Calculated properties

| compound | symmetry | system | experiment | theory | remark | calculated energy band gap [eV] |
|---|---|---|---|---|---|---|
| InTi₄MgN₂ | P-6m2 | - | - | PBEsol+DMFT | - | 0.00 |
| BaTiV2O8 | C2/m | - | - | PBEsol | - | 2.39 |
| Ca₂O₂Cl₃ | C2/m | - | - | OFR2 | - | 0.00 |
| Ti3VC2Sb2 | P3m1 | - | - | HSE06 | - | 0.00 |
| ordered In₀.₅Ga₀.₅Se | C2/m | - | - | HSE06+D3 | - | 1.52 |
| TaMnFeSn | F-43m | - | - | HSE06 | doubtful: the k-points may have missed a band edge, or a crossing of bands | 1.62 |
| CuCsSe(100) surface | Cmcm | 8.2 Å film | - | HSE06 | - | 1.26 |
| Ba₂Si₃O₈(001) surface | P2₁/c | 13.9 Å film | - | HSEsol | - | 2.59 |
| Al₃Sc₂La(110) surface | P4/mmm | 7.3 Å film | - | HSE12s+SOC | - | 0.00 |
| RhW(110) surface | P4/mmm | 7.7 Å film | bulk RhW (phase not stated): band gap 0 eV (a metal, no gap) | MS-PBEl | - | 0.00 |
| La2ZnPtO6 | R-3 | (11-20) surface, 5.7 Å film | - | PBEsol | - | 0.36 |
| Ag₂CaS₂ | P-3m1 | - | - | r2SCAN+SOC | - | 1.25 |